Relaxed structures from a DFT study of Ru on Mg's site in MgZn3Se4 (P-43m)

They can include metastable forms and reference structures, such as a clean host or a free molecule. Learned potentials proposed many of the starting structures, and made any amorphous part.

A periodic cell (Mg5RuSe24Zn18, atomic moments summing to 1.7 μB), relaxed in r2SCAN:
48
Lattice="-5.7376 -5.7376 5.7376 -5.7376 5.7376 5.7376 -5.7376 0 -11.4751" pbc="T T T"
Se -7.247 1.498 -7.19
Zn -8.633 -2.942 -5.741
Mg -5.779 -0.001 -5.744
Zn -8.626 2.949 -5.739
Se -10.008 -4.401 -4.269
Se -12.914 -1.509 -4.295
Se -7.24 -1.499 -4.287
Se -10.017 1.516 -4.285
Zn -11.466 -2.941 -2.893
Zn -8.623 0.001 -2.895
Zn -2.912 -0.023 -2.916
Zn -11.477 2.944 -2.897
Zn -5.73 2.863 -2.865
Se -7.183 -4.27 -1.451
Se -10.009 -1.494 -1.501
Se -4.297 -1.453 -1.48
Se -15.738 -1.331 -1.473
Se -12.917 1.492 -1.508
Se -7.213 1.457 -1.479
Se -10.004 4.28 -1.45
Zn -8.605 -2.869 -0.004
Mg -11.459 0.005 -0.03
Mg -5.753 0.002 0.025
Zn -8.604 2.859 -0.004
Se -10.028 -4.269 1.445
Se -7.207 4.282 1.444
Se -12.915 -1.454 1.473
Se -7.201 -1.497 1.499
Se -1.467 -1.321 1.464
Se -9.996 1.458 1.473
Se -4.295 1.494 1.497
Zn -5.741 -2.945 2.888
Zn -14.298 -0.027 2.91
Zn -8.587 0.001 2.89
Zn -2.923 0.023 2.916
Zn -11.481 2.862 2.858
Zn -5.733 2.944 2.889
Se -7.205 -4.4 4.268
Se -9.974 -1.496 4.28
Se -4.293 -1.509 4.287
Se -7.193 1.517 4.28
Ru -5.735 -5.733 5.734
Zn -8.578 -2.937 5.731
Mg -11.431 0.002 5.741
Mg -5.736 0.012 5.734
Zn -8.58 2.956 5.731
Se -9.958 1.502 7.183
Zn -8.549 0.016 8.549

A periodic cell (Mg5RuSe24Zn18, atomic moments summing to 3.4 μB), relaxed in r2SCAN:
48
Lattice="-5.7376 -5.7376 5.7376 -5.7376 5.7376 5.7376 -5.7376 0 -11.4751" pbc="T T T"
Se -7.205 1.466 -7.212
Zn -8.598 -2.863 -5.747
Mg -5.734 0.008 -5.741
Zn -8.608 2.866 -5.739
Se -10.014 -4.252 -4.285
Se -7.2 -1.462 -4.273
Se -10.005 1.47 -4.269
Zn -11.479 -2.869 -2.87
Zn -8.606 -0.004 -2.871
Zn -2.862 -0.003 -2.866
Zn -11.472 2.867 -2.871
Se -7.21 -4.266 -1.478
Se -10.008 -1.466 -1.468
Se -4.264 -1.466 -1.47
Se -12.946 1.467 -1.472
Se -7.206 1.473 -1.473
Se -10.007 4.274 -1.475
Zn -8.605 -2.87 -0.004
Mg -11.477 0.005 -0.001
Mg -5.735 0.005 -0.004
Zn -8.604 2.872 -0.004
Se -10 -4.266 1.472
Se -12.947 -1.466 1.465
Se -7.203 -1.466 1.462
Se -10.003 1.473 1.466
Se -4.264 1.467 1.465
Se -7.203 4.273 1.469
Zn -11.475 -2.868 2.865
Zn -5.73 -2.867 2.862
Zn -14.349 -0.002 2.859
Zn -8.605 -0.005 2.864
Zn -2.862 -0.004 2.86
Zn -11.472 2.869 2.865
Zn -5.735 2.867 2.864
Se -7.194 -4.253 4.276
Se -10.01 -1.462 4.269
Se -4.263 -1.464 4.263
Se -7.205 1.47 4.262
Se -4.283 4.264 4.282
Ru -5.737 -5.727 5.736
Zn -8.61 -2.866 5.738
Mg -11.477 0.008 5.736
Mg -5.737 0.004 5.735
Zn -8.602 2.865 5.731
Se -7.209 -1.465 7.207
Se -10.004 1.466 7.207
Se -7.191 4.262 7.188
Zn -8.61 -0.004 8.608

A periodic cell (Mg5RuSe24Zn18, charge +2), relaxed in r2SCAN with forces of up to 0.29 eV/Å left:
48
Lattice="-5.7376 -5.7376 5.7376 -5.7376 5.7376 5.7376 -5.7376 0 -11.4751" pbc="T T T"
Zn -8.623 0.08 -8.58
Se -7.232 1.503 -7.174
Zn -8.568 -2.833 -5.815
Mg -5.755 0.004 -5.696
Zn -8.595 2.876 -5.647
Se -10.09 -4.338 -4.356
Se -7.241 -1.5 -4.27
Se -10.002 1.454 -4.271
Se -12.966 -1.451 -4.242
Zn -2.906 -0.09 -2.904
Zn -8.596 -0.014 -2.854
Zn -11.378 2.862 -2.859
Zn -11.542 -2.839 -2.834
Zn -5.731 2.849 -2.847
Se -7.225 -4.281 -1.511
Se -9.993 -1.517 -1.495
Se -4.306 -1.461 -1.468
Se -12.919 1.5 -1.506
Se -7.214 1.465 -1.465
Se -10.02 4.288 -1.45
Zn -8.602 -2.907 -0.005
Mg -11.44 -0.003 -0.036
Mg -5.769 0 0.031
Zn -8.605 2.86 -0.003
Se -1.388 -1.369 1.385
Se -7.191 4.29 1.443
Se -9.984 -4.278 1.501
Se -12.905 -1.462 1.462
Se -7.215 -1.518 1.489
Se -9.994 1.463 1.458
Se -4.291 1.501 1.503
Zn -5.667 -2.844 2.821
Zn -8.612 -0.013 2.847
Zn -11.476 2.847 2.839
Zn -14.304 -0.09 2.896
Zn -5.824 2.872 2.855
Se -4.249 -1.457 4.237
Se -9.968 -1.497 4.264
Se -7.205 1.457 4.263
Se -7.124 -4.341 4.351
Zn -8.614 2.877 5.637
Ru -5.739 -5.718 5.737
Mg -11.456 0.004 5.689
Mg -5.737 -0.004 5.734
Zn -8.641 -2.834 5.808
Se -9.976 1.501 7.165
Zn -8.588 0.084 8.576
Se -10.091 -1.363 10.092

A periodic cell (Mg5RuSe24Zn18, charge +4, atomic moments summing to 1.6 μB), relaxed in r2SCAN:
48
Lattice="-5.7376 -5.7376 5.7376 -5.7376 5.7376 5.7376 -5.7376 0 -11.4751" pbc="T T T"
Se -7.074 -1.322 -10.133
Se -7.232 1.503 -7.165
Zn -8.506 -2.79 -5.849
Mg -5.763 0.005 -5.676
Zn -8.541 2.812 -5.568
Se -10.124 -4.359 -4.384
Se -7.241 -1.506 -4.255
Se -10.014 1.435 -4.272
Se -12.971 -1.457 -4.239
Zn -2.98 -0.135 -2.955
Zn -11.576 -2.79 -2.777
Zn -8.589 -0.021 -2.842
Zn -11.297 2.825 -2.801
Zn -5.74 2.839 -2.84
Se -7.216 -4.274 -1.515
Se -9.972 -1.535 -1.493
Se -4.316 -1.456 -1.456
Se -12.894 1.502 -1.499
Se -7.227 1.472 -1.471
Se -10.015 4.315 -1.438
Zn -8.607 -2.948 -0.002
Mg -11.403 -0.007 -0.032
Mg -5.81 -0.01 0.023
Zn -8.604 2.851 -0.003
Se -7.195 4.317 1.433
Se -9.996 -4.275 1.51
Se -12.893 -1.452 1.45
Se -7.24 -1.535 1.489
Se -9.981 1.471 1.464
Se -4.318 1.499 1.489
Zn -5.632 -2.788 2.766
Zn -8.622 -0.021 2.838
Zn -11.472 2.835 2.831
Zn -5.903 2.828 2.787
Zn -14.232 -0.135 2.948
Zn -2.946 0.152 2.941
Se -4.234 -1.465 4.229
Se -9.972 -1.505 4.251
Se -7.192 1.439 4.26
Se -7.089 -4.362 4.385
Zn -8.662 2.812 5.561
Ru -5.741 -5.696 5.741
Mg -11.448 0.008 5.671
Mg -5.733 -0.026 5.729
Zn -8.704 -2.787 5.844
Se -9.976 1.504 7.16
Zn -8.519 0.157 8.52
Se -10.143 -1.305 10.137

A periodic cell (Mg5RuSe24Zn18, charge -2, atomic moments summing to 1.8 μB), relaxed in r2SCAN with forces of up to 0.18 eV/Å left:
48
Lattice="-5.7376 -5.7376 5.7376 -5.7376 5.7376 5.7376 -5.7376 0 -11.4751" pbc="T T T"
Se -7.207 1.503 -7.263
Se -9.9 -1.461 -7.224
Mg -5.751 0.05 -5.787
Zn -8.644 2.924 -5.822
Zn -8.528 -2.816 -5.696
Se -9.966 -4.245 -4.346
Se -10.016 1.489 -4.333
Se -7.147 -1.401 -4.231
Zn -11.515 2.924 -2.959
Zn -11.421 -2.898 -2.939
Zn -2.972 -0.002 -2.855
Zn -8.618 0.06 -2.892
Zn -5.75 -2.874 -2.832
Se -7.256 -4.239 -1.45
Se -10.016 -1.429 -1.512
Se -12.926 1.494 -1.524
Se -7.217 1.518 -1.476
Se -10.022 4.292 -1.499
Se -4.324 -1.481 -1.431
Zn -8.595 -2.74 0.039
Mg -11.488 0.029 -0.04
Mg -5.826 -0.014 0.043
Zn -8.631 2.908 -0.002
Se -1.363 -1.353 1.335
Se -10.055 -4.22 1.424
Se -12.962 -1.437 1.434
Se -7.2 -1.481 1.518
Se -10.038 1.493 1.457
Se -4.327 1.472 1.482
Se -7.25 4.293 1.484
Zn -14.377 0.048 2.829
Zn -8.602 -0.029 2.808
Zn -2.811 -0.026 2.77
Zn -11.481 -2.813 2.851
Zn -5.738 2.897 2.908
Zn -4.963 -3.8 3.811
Se -7.441 -4.179 4.156
Se -10.084 -1.392 4.28
Se -7.232 1.475 4.258
Ru -5.705 -5.482 5.484
Mg -5.712 -0.027 5.647
Zn -8.699 -2.887 5.716
Mg -11.511 0.072 5.798
Zn -8.56 2.917 5.783
Se -7.151 -1.527 7.108
Se -9.938 1.465 7.211
Zn -8.531 -0.083 8.512
Se -9.999 -1.395 9.951

A periodic cell (Mg5RuSe24Zn18, charge -4), relaxed in r2SCAN with forces of up to 0.16 eV/Å left:
48
Lattice="-5.7376 -5.7376 5.7376 -5.7376 5.7376 5.7376 -5.7376 0 -11.4751" pbc="T T T"
Se -7.166 1.446 -7.326
Se -9.908 -1.45 -7.221
Zn -8.626 2.885 -5.915
Mg -5.756 0.025 -5.807
Zn -8.632 -2.905 -5.693
Se -10.051 -4.334 -4.364
Se -10.008 1.505 -4.326
Se -7.178 -1.416 -4.249
Zn -11.569 2.953 -2.996
Zn -11.349 -2.9 -2.943
Zn -8.615 0.07 -2.891
Zn -5.787 -2.853 -2.808
Zn -2.991 0.03 -2.843
Se -10 -1.362 -1.457
Se -12.935 1.483 -1.519
Se -7.203 1.519 -1.465
Se -10.016 4.268 -1.503
Se -7.253 -4.206 -1.387
Se -4.319 -1.508 -1.427
Mg -5.799 -0.029 0.038
Mg -11.513 0.058 -0.007
Zn -8.612 2.935 0.011
Zn -8.608 -2.706 0.069
Se -10.097 -4.193 1.396
Se -13.006 -1.425 1.42
Se -7.199 -1.456 1.544
Se -4.294 1.428 1.453
Se -10.05 1.529 1.47
Se -7.234 4.295 1.517
Zn -2.772 -0.099 2.715
Zn -11.519 -2.783 2.822
Zn -8.606 0.012 2.823
Zn -14.395 0.108 2.839
Zn -5.651 2.882 2.911
Zn -4.976 -3.823 3.814
Se -10.137 -1.338 4.245
Se -7.452 -4.281 4.257
Se -7.203 1.478 4.254
Ru -5.629 -5.485 5.447
Zn -8.713 -2.875 5.666
Mg -5.703 -0.036 5.671
Mg -11.51 0.097 5.842
Zn -8.502 2.935 5.801
Se -7.005 4.457 6.957
Se -7.15 -1.546 7.114
Se -9.901 1.465 7.204
Zn -8.564 -0.136 8.552
Se -10.044 -1.389 10.013

A periodic cell (Mg5RuSe24Zn18, charge -3, atomic moments summing to 0.9 μB), relaxed in r2SCAN with forces of up to 0.20 eV/Å left:
48
Lattice="-5.7376 -5.7376 5.7376 -5.7376 5.7376 5.7376 -5.7376 0 -11.4751" pbc="T T T"
Se -7.201 1.505 -7.296
Se -9.873 -1.412 -7.218
Zn -8.658 2.937 -5.866
Mg -5.772 0.037 -5.824
Zn -8.558 -2.857 -5.699
Se -9.937 -4.309 -4.331
Se -10.017 1.5 -4.332
Se -7.155 -1.41 -4.243
Zn -11.396 -2.932 -2.982
Zn -11.553 2.969 -3.006
Zn -3.028 -0.023 -2.884
Zn -8.623 0.061 -2.902
Zn -5.765 -2.875 -2.826
Se -10.017 -1.428 -1.524
Se -12.914 1.496 -1.538
Se -7.214 1.512 -1.479
Se -10.018 4.277 -1.504
Se -7.226 -4.232 -1.405
Se -4.335 -1.498 -1.427
Zn -8.604 -2.736 0.035
Mg -11.496 0.027 -0.048
Mg -5.811 -0.006 0.043
Zn -8.63 2.907 0
Se -1.307 -1.256 1.251
Se -10.093 -4.215 1.376
Se -12.958 -1.443 1.431
Se -7.215 -1.457 1.511
Se -10.049 1.494 1.456
Se -4.314 1.481 1.472
Se -7.249 4.283 1.489
Zn -2.784 -0.034 2.731
Zn -11.479 -2.812 2.841
Zn -8.61 -0.012 2.823
Zn -14.338 0.058 2.861
Zn -5.694 2.924 2.934
Zn -4.959 -3.745 3.809
Se -7.478 -4.241 4.099
Se -10.092 -1.384 4.281
Se -7.224 1.484 4.257
Ru -5.696 -5.341 5.492
Zn -8.668 -2.928 5.673
Mg -5.715 -0.023 5.658
Mg -11.488 0.078 5.838
Zn -8.517 2.957 5.8
Se -7.162 -1.538 7.108
Se -9.897 1.475 7.213
Zn -8.564 -0.12 8.56
Se -10.073 -1.333 10.038

A periodic cell (Mg5RuSe24Zn18, charge -1, atomic moments summing to 2.5 μB), relaxed in r2SCAN with forces of up to 0.18 eV/Å left:
48
Lattice="-5.7376 -5.7376 5.7376 -5.7376 5.7376 5.7376 -5.7376 0 -11.4751" pbc="T T T"
Se -10.009 -1.468 -7.201
Se -7.203 1.468 -7.216
Mg -5.739 0.008 -5.751
Zn -8.622 2.873 -5.765
Zn -8.626 -2.887 -5.722
Se -10.009 -4.269 -4.271
Se -7.198 -1.461 -4.27
Se -10.006 1.473 -4.262
Zn -11.459 -2.884 -2.89
Zn -5.738 -2.864 -2.865
Zn -8.608 -0.004 -2.874
Zn -2.846 0.019 -2.859
Zn -11.51 2.883 -2.883
Se -7.204 -4.264 -1.467
Se -15.744 -1.462 -1.465
Se -10.006 -1.459 -1.463
Se -4.263 -1.468 -1.474
Se -12.951 1.469 -1.467
Se -7.203 1.472 -1.475
Se -10.007 4.266 -1.47
Zn -8.605 -2.863 -0.004
Mg -11.488 0.007 -0.002
Mg -5.723 0.007 -0.003
Zn -8.604 2.873 -0.004
Se -10.006 -4.264 1.459
Se -12.948 -1.469 1.469
Se -7.205 -1.458 1.456
Se -1.461 -1.46 1.456
Se -10.007 1.472 1.467
Se -4.258 1.466 1.463
Se -7.205 4.268 1.464
Zn -11.471 -2.864 2.858
Zn -5.751 -2.88 2.884
Zn -14.365 0.017 2.853
Zn -8.603 -0.003 2.868
Zn -2.852 -0.031 2.852
Zn -5.701 2.883 2.876
Se -7.2 -4.268 4.264
Se -10.012 -1.46 4.265
Se -7.204 1.474 4.256
Ru -5.733 -5.729 5.731
Zn -8.585 -2.89 5.715
Mg -11.472 0.009 5.746
Mg -5.737 0.006 5.735
Zn -8.584 2.878 5.758
Se -7.202 -1.469 7.197
Se -10.007 1.474 7.209
Zn -8.62 -0.025 8.616

A periodic cell (Mg5RuSe24Zn18, charge +1, atomic moments summing to 0.8 μB), relaxed in r2SCAN:
48
Lattice="-5.7376 -5.7376 5.7376 -5.7376 5.7376 5.7376 -5.7376 0 -11.4751" pbc="T T T"
Se -7.232 1.494 -7.17
Zn -8.631 -2.894 -5.779
Mg -5.756 0.002 -5.701
Zn -8.603 2.922 -5.705
Se -10.122 -4.394 -4.384
Se -12.923 -1.474 -4.282
Se -7.253 -1.507 -4.285
Se -10.011 1.509 -4.275
Zn -11.515 -2.91 -2.881
Zn -8.616 -0.006 -2.88
Zn -2.874 -0.048 -2.858
Zn -11.445 2.921 -2.873
Zn -5.727 2.853 -2.848
Se -7.235 -4.282 -1.508
Se -10.01 -1.518 -1.509
Se -4.311 -1.458 -1.474
Se -15.721 -1.344 -1.488
Se -12.921 1.504 -1.503
Se -7.216 1.455 -1.469
Se -10.011 4.291 -1.448
Zn -8.607 -2.885 -0.003
Mg -11.451 -0.002 -0.04
Mg -5.766 -0.005 0.036
Zn -8.606 2.859 -0.002
Se -7.204 4.295 1.446
Se -9.982 -4.28 1.501
Se -12.904 -1.459 1.469
Se -7.206 -1.521 1.507
Se -1.491 -1.334 1.478
Se -9.997 1.455 1.464
Se -4.297 1.5 1.498
Zn -11.488 2.852 2.843
Zn -5.7 -2.91 2.879
Zn -14.342 -0.056 2.854
Zn -8.599 -0.006 2.875
Zn -2.938 0.066 2.938
Zn -5.77 2.92 2.865
Se -9.965 -1.503 4.282
Se -4.293 -1.473 4.278
Se -7.204 1.509 4.271
Se -7.099 -4.393 4.386
Mg -11.46 0.006 5.698
Mg -5.74 0.031 5.736
Zn -8.611 2.924 5.7
Ru -5.737 5.618 5.733
Zn -8.59 -2.894 5.775
Se -9.98 1.495 7.17
Zn -8.536 0.065 8.532

A periodic cell (Mg5RuSe24Zn18, charge +3, atomic moments summing to 0.8 μB), relaxed in r2SCAN with forces of up to 0.32 eV/Å left:
48
Lattice="-5.7376 -5.7376 5.7376 -5.7376 5.7376 5.7376 -5.7376 0 -11.4751" pbc="T T T"
Se -7.221 1.495 -7.185
Zn -8.515 -2.813 -5.845
Mg -5.75 0.005 -5.69
Zn -8.55 2.845 -5.625
Se -10.108 -4.34 -4.377
Se -12.83 4.365 -4.373
Se -7.231 -1.506 -4.269
Se -9.992 1.448 -4.286
Zn -2.948 -0.116 -2.944
Zn -8.578 -0.021 -2.855
Zn -14.278 0.121 -2.932
Zn -5.733 2.846 -2.851
Zn -11.334 2.85 -2.851
Zn -11.539 -2.824 -2.817
Se -7.217 -4.28 -1.523
Se -9.974 -1.522 -1.501
Se -4.314 -1.457 -1.468
Se -12.889 1.498 -1.514
Se -7.212 1.469 -1.475
Se -10.014 4.3 -1.448
Zn -8.591 -2.919 -0.015
Mg -11.41 -0.003 -0.04
Mg -5.786 -0.001 0.022
Zn -8.599 2.855 -0.011
Se -12.886 -1.458 1.445
Se -7.193 4.304 1.431
Se -9.982 -4.268 1.497
Se -7.219 -1.521 1.483
Se -9.984 1.469 1.453
Se -4.312 1.504 1.496
Zn -5.655 -2.828 2.788
Zn -8.616 -0.016 2.832
Zn -11.465 2.837 2.833
Zn -5.865 2.86 2.831
Zn -14.255 -0.131 2.923
Zn -2.923 0.117 2.91
Se -4.238 -1.473 4.228
Se -9.962 -1.502 4.251
Se -7.201 1.447 4.264
Se -7.085 -4.341 4.355
Se -4.383 4.375 4.361
Zn -8.651 2.837 5.595
Ru -5.738 -5.715 5.735
Mg -11.451 0.001 5.671
Mg -5.729 -0.014 5.727
Zn -8.675 -2.823 5.817
Se -7.227 -1.466 7.226
Se -9.978 1.49 7.161

A periodic cell (Mg11RuSe48Zn36, atomic moments summing to 3.4 μB), relaxed in r2SCAN:
96
Lattice="5.7376 11.4751 5.7376 5.7376 5.7376 -11.4751 -5.7376 11.4751 -5.7376" pbc="T T T"
Se 1.463 15.75 -12.95
Zn 2.869 8.611 -11.471
Mg -0.004 11.476 -11.466
Zn -2.868 14.338 -11.471
Zn 2.865 14.352 -11.481
Mg 0.001 17.215 -11.473
Zn 2.863 20.084 -11.477
Se 4.266 10.015 -10.006
Se 1.469 12.952 -10.009
Se -1.471 15.746 -10.004
Se 4.268 15.749 -10.009
Se 1.469 18.685 -10.006
Se 4.268 21.482 -10.009
Zn 2.88 5.736 -8.616
Zn 0.004 8.6 -8.605
Zn 5.73 8.611 -8.609
Zn -2.878 11.474 -8.595
Zn 2.867 11.479 -8.609
Zn -0.005 14.34 -8.606
Zn 5.737 14.352 -8.607
Zn 2.867 17.21 -8.609
Zn 5.734 20.083 -8.605
Zn 2.868 22.945 -8.609
Zn 5.735 25.818 -8.606
Se 4.273 7.204 -7.21
Se 1.471 10.008 -7.209
Se 7.205 10.01 -7.209
Se -1.471 12.943 -7.202
Se 4.272 12.948 -7.207
Se 1.468 15.743 -7.208
Se 7.209 15.75 -7.204
Se 4.269 18.68 -7.206
Se 1.47 21.481 -7.207
Se 7.203 21.484 -7.204
Se 4.267 24.416 -7.205
Mg 0.009 5.738 -5.741
Zn 2.871 8.603 -5.744
Ru -5.734 11.478 -5.733
Mg 0.002 11.477 -5.737
Mg 5.738 11.478 -5.736
Zn -2.872 14.348 -5.744
Zn 2.869 14.343 -5.739
Zn 8.603 14.344 -5.741
Mg 0.002 17.216 -5.738
Mg 5.74 17.215 -5.734
Zn 2.869 20.079 -5.739
Se 1.467 7.215 -4.27
Se -1.473 10.012 -4.274
Se 4.267 10.006 -4.27
Se 1.47 12.948 -4.27
Se 7.208 12.945 -4.267
Se -4.284 12.954 -4.283
Se -1.47 15.747 -4.271
Se 4.269 15.744 -4.268
Se 10.021 15.742 -4.286
Se 1.471 18.683 -4.268
Se 7.212 18.681 -4.27
Se 4.261 21.478 -4.257
Zn 0.005 2.873 -2.869
Zn -2.867 5.734 -2.867
Zn 2.866 5.742 -2.871
Zn -0.005 8.614 -2.872
Zn 5.737 8.605 -2.869
Zn -2.879 11.473 -2.88
Zn 2.866 11.473 -2.871
Zn -0.001 14.346 -2.874
Zn 5.737 14.341 -2.869
Zn 2.866 17.208 -2.869
Zn -0.003 20.081 -2.872
Se 1.47 4.277 -1.471
Se -1.469 7.211 -1.468
Se 4.268 7.211 -1.466
Se 1.466 10.011 -1.47
Se -1.476 12.949 -1.476
Se 4.269 12.943 -1.469
Se 1.466 15.744 -1.469
Se 7.218 15.74 -1.476
Se -1.469 18.683 -1.468
Se 4.269 18.679 -1.47
Se 1.451 21.48 -1.454
Mg 0.003 5.744 0.002
Zn 2.868 8.615 0
Mg 0.002 11.486 0.002
Mg 5.741 11.477 0.002
Zn 2.87 14.346 -0.004
Mg 0.002 17.217 0.002
Zn 2.869 20.081 -0.003
Se 1.472 7.214 1.471
Se 4.272 10.012 1.471
Se 1.481 12.949 1.48
Se 7.206 12.943 1.474
Se 4.271 15.746 1.466
Se 1.473 18.685 1.472
Zn 2.869 5.736 2.868
Zn 2.883 11.473 2.884
Se 4.29 12.951 4.29

A periodic cell (Mg11RuSe48Zn36, charge +2), relaxed in r2SCAN:
96
Lattice="5.7376 11.4751 5.7376 5.7376 5.7376 -11.4751 -5.7376 11.4751 -5.7376" pbc="T T T"
Ru 0.004 17.205 -17.203
Se 1.366 18.594 -15.843
Zn 2.9 11.472 -14.309
Zn 0.074 14.328 -14.324
Zn 2.892 17.141 -14.315
Se 4.271 12.975 -12.94
Se 1.46 15.751 -12.925
Se 4.264 24.402 -12.944
Mg -0.006 11.483 -11.477
Mg 5.737 11.517 -11.473
Mg -0.004 17.223 -11.451
Mg 5.741 17.238 -11.47
Zn 2.859 20.068 -11.471
Mg 5.737 22.929 -11.473
Zn 2.84 8.642 -11.39
Zn 2.883 14.356 -11.447
Se 4.267 10.04 -10.008
Se 1.463 12.953 -10.008
Se -1.471 15.759 -9.993
Se 4.269 15.773 -10.001
Se 1.462 18.69 -9.998
Se 7.235 18.69 -9.975
Se 4.272 21.467 -10.01
Se 7.211 24.394 -9.997
Zn 2.83 5.831 -8.574
Zn -0.018 8.648 -8.572
Zn 5.651 8.64 -8.583
Zn 2.864 11.512 -8.586
Zn 8.578 11.477 -8.631
Zn -2.843 11.568 -8.641
Zn 0.028 14.383 -8.608
Zn 5.716 14.356 -8.616
Zn 2.858 17.226 -8.599
Zn 8.582 17.152 -8.626
Zn 5.726 20.072 -8.594
Zn 2.876 22.948 -8.625
Se 4.261 7.217 -7.183
Se 1.479 10.021 -7.205
Se 7.203 9.976 -7.241
Se -1.45 12.955 -7.212
Se 4.276 12.961 -7.199
Se 1.464 15.771 -7.187
Se 7.186 15.769 -7.198
Se 4.247 18.702 -7.191
Se 1.469 21.503 -7.222
Se 7.228 21.459 -7.192
Se 4.277 24.451 -7.239
Se 10.116 18.589 -7.093
Zn 2.898 2.911 -5.751
Mg 5.761 11.484 -5.755
Zn 8.58 14.333 -5.817
Zn -2.848 14.378 -5.82
Mg -0.006 5.745 -5.74
Zn -2.854 8.589 -5.659
Zn 2.864 8.645 -5.706
Mg 0.02 11.486 -5.739
Zn 2.862 14.353 -5.741
Mg -0.019 17.222 -5.712
Mg 5.704 17.232 -5.732
Zn 2.839 20.101 -5.742
Se 10.09 15.85 -4.356
Se 1.464 7.216 -4.272
Se -1.455 10.015 -4.274
Se 4.285 10.033 -4.272
Se 1.474 12.952 -4.274
Se 7.239 12.98 -4.285
Se -1.506 15.714 -4.269
Se 4.251 15.765 -4.266
Se 7.173 18.704 -4.258
Se 1.451 18.717 -4.233
Se 4.234 21.5 -4.245
Zn 0.079 2.905 -2.894
Zn 2.885 5.774 -2.87
Zn 0.024 8.62 -2.854
Zn 5.73 8.615 -2.872
Zn 2.873 11.488 -2.878
Zn 0.002 14.33 -2.878
Zn 5.729 14.362 -2.895
Zn 2.848 17.21 -2.859
Zn -0.085 20.068 -2.893
Se 1.464 4.302 -1.467
Se 4.274 7.223 -1.459
Se 1.471 10.034 -1.467
Se -1.498 12.941 -1.496
Se 4.281 12.963 -1.487
Se 1.462 15.73 -1.463
Se 7.225 15.761 -1.499
Se 4.232 18.713 -1.456
Se 1.375 21.587 -1.38
Zn 2.858 8.619 -0.02
Mg 5.74 11.493 -0.03
Zn 2.877 14.334 -0.009
Se 7.212 12.967 1.439
Se 1.466 7.238 1.468
Se 4.274 10.031 1.452
Se 4.279 15.721 1.493

A periodic cell (Mg11RuSe48Zn36, charge -1, atomic moments summing to 2.5 μB), relaxed in r2SCAN:
96
Lattice="5.7376 11.4751 5.7376 5.7376 5.7376 -11.4751 -5.7376 11.4751 -5.7376" pbc="T T T"
Se 1.47 15.746 -12.95
Zn 2.86 14.348 -11.485
Mg 0.002 17.213 -11.488
Zn 2.868 20.09 -11.482
Se 4.269 10.003 -10.007
Se 1.468 12.945 -10.006
Se -1.465 15.747 -10.01
Se 4.272 15.742 -10.011
Se 1.471 18.684 -10.01
Se 4.265 21.49 -10.009
Zn 5.764 8.585 -8.633
Zn 2.872 11.464 -8.614
Zn -0.01 14.336 -8.601
Zn 5.745 14.351 -8.601
Zn 2.871 17.208 -8.613
Zn -0.001 20.076 -8.605
Zn 5.738 20.09 -8.612
Zn 2.865 22.953 -8.603
Zn 5.709 25.846 -8.633
Se 4.274 7.209 -7.211
Se 1.465 10.009 -7.203
Se 7.207 10.015 -7.204
Se -1.473 12.946 -7.202
Se 4.271 12.941 -7.208
Se 1.47 15.743 -7.208
Se 7.211 15.745 -7.207
Se 4.276 18.676 -7.213
Se 1.468 21.475 -7.203
Se 7.204 21.487 -7.211
Se 4.265 24.419 -7.202
Zn 8.631 20.059 -5.768
Zn 2.874 8.599 -5.748
Mg -0.013 11.476 -5.735
Mg 5.741 11.476 -5.734
Zn -2.895 14.322 -5.711
Zn 2.87 14.338 -5.74
Zn 8.629 14.368 -5.712
Mg 0.004 17.213 -5.734
Mg 5.753 17.213 -5.735
Zn 2.879 20.075 -5.736
Mg 5.735 22.949 -5.74
Se 1.469 7.207 -4.27
Se -1.474 10.008 -4.267
Se 4.267 10.006 -4.268
Se -4.283 12.929 -4.283
Se 1.466 12.946 -4.267
Se 7.201 12.942 -4.264
Se 4.274 15.738 -4.271
Se -1.466 15.753 -4.268
Se 10.025 15.762 -4.291
Se 1.475 18.68 -4.275
Se 7.22 18.68 -4.271
Se 4.276 21.477 -4.27
Zn 2.861 5.726 -2.865
Zn -0.009 8.61 -2.877
Zn -2.891 11.501 -2.89
Zn 2.862 11.471 -2.866
Zn 5.741 14.337 -2.86
Zn -0.007 14.352 -2.87
Zn -2.858 17.216 -2.858
Zn 2.873 17.215 -2.873
Zn 8.637 17.182 -2.893
Zn 5.746 20.07 -2.88
Zn 0.027 20.105 -2.846
Zn 2.847 22.919 -2.84
Se 1.468 4.265 -1.469
Se -1.466 7.202 -1.466
Se 4.268 7.203 -1.467
Se 1.465 10.004 -1.466
Se 4.263 12.939 -1.463
Se -1.464 12.951 -1.464
Se 7.207 15.739 -1.463
Se 1.467 15.753 -1.473
Se -1.465 18.69 -1.466
Se 4.275 18.681 -1.474
Se 1.449 21.5 -1.452
Ru 0.003 0.005 0.002
Mg 0.003 5.726 0.003
Zn 2.876 8.613 0.008
Mg 0.002 11.484 0.002
Mg 5.742 11.476 0.015
Zn 8.597 14.332 0.006
Zn 2.864 14.353 0
Mg 0.002 17.23 0.001
Mg 5.737 17.211 -0.003
Zn 2.845 20.108 -0.03
Se 1.47 7.205 1.469
Se 4.271 10.008 1.473
Se 7.206 12.942 1.481
Se 1.468 12.95 1.467
Se 4.266 15.75 1.465
Se 1.469 18.692 1.467
Zn 2.896 11.499 2.894
Zn 5.709 14.321 2.893
Zn 2.86 17.214 2.859
Se 4.287 12.926 4.286
